DD-PBE0 predicts that O interstitial in amorphous In-Ga-Zn-O (In:Ga:Zn = 3:2:1) (site where the defect resides as a peroxide in charge state 0, first O coordinated by In (2.11, 2.34, 2.56 Å), second O by In (2.17, 2.26, 2.31 Å)) (remark: a learned potential made the glass; not checked against measurements, and a related check on crystals missed; a single hole may be bound too weakly; one site in one model; a lower form exists; includes a lasting rearrangement of the glass) has a (-/2-) double acceptor level below the conduction band of 1.55 eV and a (-/2-) double acceptor level above the valence band of 1.81 eV.
r2SCAN with HSE06 band edges gives a substitutional rhenium impurity at the dysprosium site in cubic Dy2O3 [Ia-3] (site 8a, first shell 6 × O at 2.28 Å on average, μ_i = μ_i(elemental)) (remark: the guest's 4f shell is frozen; not checked against measurements) a formation energy with the Fermi level at midgap of 6.49 eV and a most stable charge state with the Fermi level at midgap of 1 e.
ωB97M-V without VV10//ωB97X-D3(BJ) gives gaseous Cr(CO)4(PF3) (name: tetracarbonyl(trifluorophosphine)chromium) an electric dipole moment of 2.31 D.
LAK on r2SCAN geometries predicts that a Ga atom (bonded to 4 O; 2.83 Å from the defect) at interstitial H (charge +1; as a hydroxyl; nearest metals Zn at 2.4 Å, Ga at 2.4 Å, Zn at 2.6 Å, In at 2.7 Å and Ga at 2.8 Å) in amorphous In-Ga-Zn oxide (In:Ga:Zn = 1:1:4) (remark: such values missed their lab check; a learned potential made the glass; includes a lasting rearrangement of the glass) has a ⁷¹Ga quadrupole coupling constant (C_Q) of 16.8 MHz.
r2SCAN+rVV10 predicts that wurtzite GaN with Ca on 18.8% of the cation sites and compensating vacancies on 6.25% of the N sites (stress-free, one quasi-random Ga39Ca9N45 cell) has an average Bader charge of Ga of 1.61 e, an average Bader charge of Ca of 1.45 e and an average Bader charge of N of -1.68 e.
r2SCAN+rVV10 gives Be-substituted rocksalt MgO (8 Be_Mg per 16-f.u. cell) (lowest-energy config. found, stress = 0, SG I41/a, pseudocubic a ≤ b ≤ c) (remark: this method missed its lab check; the rock-salt cell is probably only metastable; the rock-salt cell is far from its ideal form) a soft phonon frequency for polarization along a of 126 cm^-1, a wavenumber of the soft transverse optical phonon polarised along b of 259 cm^-1, an ω_soft (E ∥ c) of 259 cm^-1, a soft-mode share of the a-axis lattice permittivity of 0.30, a fraction of the b-axis ionic permittivity due to the soft mode of 0.21 and a soft-mode fraction of the ionic dielectric constant along c of 0.21.
DD-r2SCAN predicts that the hydrogen interstitial complexed with a substitutional tin impurity at the silicon site in quartz (SiO2) [P3221] (minimum-energy configuration at every charge state) (remark: depends on the cell's size; not checked against measurements) has a relaxation volume at charge -1, Fermi level at the top of the valence band of 47.5 Å3, a relaxation volume (charge state -1, electron reservoir at the CBM) of 26.8 Å3, a dΔE_f/dε for (001) in-plane biaxial strain (positive in tension), q = -1, ε_F = 0 at the VBM of -185 meV/%, a dE_f/dε for uniaxial stress ∥ [100] (ε > 0 in tension, q = -1, E_F = E_VBM, min. over orientations) of -110 meV/% and a max. dE_f/dε over orientations (uniaxial stress ∥ [100], tensile ε > 0, q = -1, E_F = E_VBM) of -26 meV/%.
r2SCAN+rVV10 gives a surface O atom (bonded to H and Zn; accepting an H bond from O; 0.6 Å above the adsorbate-free surface's top heavy atom) beside intact adsorbed Si2H6 on hydroxylated wurtzite ZnO(0001), with 5.6 bridging OH per nm² (coverage 0.92 per nm²) (remark: the slab has an unscreened polarization field; at best metastable, as a reacted form is lower; a bond of the surface opens) a r(O-H) of 0.96 Å, a r(O-Zn) of 1.94 Å and a H···A distance as acceptor A in O–H···A of 1.47 Å.
r2SCAN ΔSCF gives an O atom (bonded to 3 Al at 1.75 to 1.80 Å; 2.6 Å from the defect's centre; 4.3 Å into the amorphous Al2O3 from the electrode's outer plane) at interstitial F (2.0 Å into the amorphous Al2O3 from the electrode's outer plane) in a stack of TaN(001)–amorphous Al2O3–TaN(001) junction with O added at an areal density of 4.8 nm⁻² (remark: atoms' shifts narrowly missed their lab check; one small model of the interface; the stack has a lower, rebuilt form) an O 1s core-level shift relative to the same atom in the defect-free structure of 0.34 eV.
r2SCAN+rVV10 gives the Mo/o-HfO2/Mo stack in short circuit ((001)-oriented Pca2_1 film, (110)-oriented metal) (8 cation planes thick, bcc Mo strained to fit the film, abrupt single-domain model, polarization counted from cubic fluorite, with 1 O added for each outermost cation at its top interface) (remark: not checked against measurements; such voltages were far off in lab checks, mostly with the wrong sign) a built-in voltage (Φ_Bn,top − Φ_Bn,bottom)/q at D = 0 of 0.03 V.
transition-state theory on rev-vdW-DF2//r2SCAN+rVV10 gives the ligand transfer F* + SnCl4 → Cl* + SnFCl3, which hands Cl to a top La atom (originally bonded to 9 F) on (0001) surface of LaF3 (1.33 nm^2 surface supercell) (remark: r2SCAN+rVV10 missed its lab check on barriers; a lower path may exist; the products lie above the transition state) a log10 of the rate of passing over the activation barrier in s⁻¹ per available site, gas reactant at 1 Torr, 150 °C of -2.2, a log10 of the rate of passing over the activation barrier in s⁻¹ per available site, gas reactant at 1 Torr, 250 °C of -1.8, a log10 of the rate of passing over the activation barrier in s⁻¹ per available site, gas reactant at 1 Torr, 350 °C of -1.5, a log10(k/s⁻¹) from the adsorbed state at 150 °C of -0.5, a log10(k/s⁻¹) from the adsorbed state at 250 °C of 1.9 and a log10(k/s⁻¹) from the adsorbed state at 350 °C of 3.5.
PBEsol at r2SCAN's lattice predicts that the hydrogen interstitial complexed with a substitutional sulfur impurity at the phosphorus site in zinc-blende InP (charge 0, C3v symmetry, local vibrational mode: the 2nd highest of 4 found about its light atoms, a bend or wag of H across its bond to In, 2-fold degenerate) (remark: the structure may be metastable in r2SCAN) has a vibrational wavenumber in the harmonic approximation using a cell with 64 sites and a single k point of 692 cm^-1.
r2SCAN predicts that ZrO2:(Al,Cl) in the polar Pca2₁ phase, 6.25% cation-site Al and 3.12% anion-site Cl (0 GPa, Zr30Al2O62Cl2 quasirandom supercell, single configuration, single domain, 1-axis on the long axis, 3-axis on the polarization vector as defined from cubic fluorite) (remark: not checked against measurements) has a C11 of 252 GPa, a C22 of 360 GPa, a C33 of 362 GPa, a C23 of 119 GPa, a C13 of 64 GPa and a C12 of 98 GPa.
r2SCAN gives an O atom (bonded to 1 In and 2 Ga; 2.60 Å from the defect) at an O vacancy with one H 3.7 Å away (charge -1; as H on metal; the missing O was bonded to 1 In, 1 Ga and 1 Zn; the metals nearest to the vacant site are In at 2.2 Å, In at 2.6 Å, Ga at 3.3 Å, Zn at 3.6 Å and Ga at 3.8 Å) in amorphous 2:1:1 indium-gallium-zinc oxide (remark: not checked against measurements; a learned potential made the glass; it may ionize in a larger cell; metals trap two of the electrons, and in HSE06 such forms are almost never as stable as charge +1; includes a lasting rearrangement of the glass; without the cell's charged background, about 0.2 eV higher per unit of positive charge; with the core hole its sign may differ) an initial-state O 1s core-level binding energy shift relative to the O average in the defect-free film of -0.37 eV and an O 1s binding energy shift in the initial-state approximation, relative to the same atom without the defect of -0.67 eV.
B2GP-PLYP-D3(BJ)//ωB97X-D3(BJ) predicts that the gas-phase dissociation Hf(OMe)4(SMe2) → Hf(OMe)4 + Me2S (remark: not checked against measurements) has a bond dissociation energy at 0 K of 0.49 eV.
r2SCAN predicts that a suspended 1.66 nm diameter [10-10]-oriented nanowire of hexagonal MoP [P-6m2] (longitudinal transport at 300 K, one 84-atom Mo42P42 unit per period) (remark: not checked against measurements; magnetic here, unlike the bulk, perhaps spuriously; functionals differ widely on its moments) has a ballistic conductance G_b with E_F shifted by -0.2 eV of 6.55 G₀, a ballistic conductance G_b with E_F shifted by -0.1 eV of 4.90 G₀, a ballistic conductance G_b with E_F shifted by +0.1 eV of 3.16 G₀ and a ballistic conductance G_b with E_F shifted by +0.2 eV of 3.42 G₀.